Calculations on Ba2In2O5 (Ima2) (temperature: 300, grain: 5) with r2SCAN yield a phonon thermal conductivity along the c axis at 300 K from r2SCAN Boltzmann transport calculations of 2.94 W/(m K).
With r2SCAN+rVV10, we obtain for ZnIn2SnP4 (I-4) (temperature: 300) a phonon thermal conductivity along the c axis at 300 K from r2SCAN Boltzmann transport calculations of 38.49 W/(m K).
Calculations on Zn3BeS4 (I-42m) (temperature: 300) with r2SCAN yield a phonon thermal conductivity along the c axis at 300 K from r2SCAN Boltzmann transport calculations of 19.67 W/(m K).
Calculations on AgCdInSe3 (I-42d) (temperature: 300) with r2SCAN+rVV10 yield a phonon thermal conductivity along the c axis at 300 K from r2SCAN Boltzmann transport calculations of 0.79 W/(m K).
Calculations on Zr3SnO8 (P2) (temperature: 300) with r2SCAN yield a phonon thermal conductivity along the c axis at 300 K from r2SCAN Boltzmann transport calculations of 8.06 W/(m K).
Calculations on BiAl(BO3)2 (R-3) (temperature: 300) with r2SCAN yield a phonon thermal conductivity along the c axis at 300 K from r2SCAN Boltzmann transport calculations of 6.50 W/(m K).
With r2SCAN, we obtain for AgMg2GaTe4 (I-4) (temperature: 300) a phonon thermal conductivity along the c axis at 300 K from r2SCAN Boltzmann transport calculations of 2.49 W/(m K).
Calculations on Ca3Al2O6 (R3c) (temperature: 300) with r2SCAN yield a phonon thermal conductivity along the c axis at 300 K from r2SCAN Boltzmann transport calculations of 1.60 W/(m K).
Calculations on ordered Mg0.5Zn0.5S (I-42d) (temperature: 300, grain: 20) with r2SCAN yield a phonon thermal conductivity along the c axis at 300 K from r2SCAN Boltzmann transport calculations of 15.48 W/(m K).
With r2SCAN, we obtain for ZnIn2GeN4 (I-42m) a phonon thermal conductivity along the c axis at 300 K from r2SCAN Boltzmann transport calculations of 38.95 W/(m K).
With r2SCAN+rVV10, we obtain for ordered MgTe0.75Se0.25 (P-43m) (temperature: 300) a phonon thermal conductivity along the c axis at 300 K from r2SCAN Boltzmann transport calculations of 11.03 W/(m K).
Calculations on CaGaO(BO3) (Ccc2) (temperature: 300, grain: 20) with r2SCAN yield a phonon thermal conductivity along the c axis at 300 K from r2SCAN Boltzmann transport calculations of 4.08 W/(m K).